DFT results

## iron diffusion along the CSL heterointerface of Cu(111) and β-phase Si₃N₄(0001), 9:1 coincidence cell, rotation angle 0°, Si₃N₄ strained by -0.3% and -0.3%
PBEsol results
remark: the same calculation in r2SCAN missed its lab check; an idealized interface
relative stability of substitutional Fe (energy above the lowest-energy Fe state there): 0.00 eV
relative stability of the Fe_Cu–V_Cu pair (energy above the most stable Fe state there): 0.84 eV
relative energy of the Fe interstitial or interstitialcy, referenced to the most stable Fe state there: 0.46 eV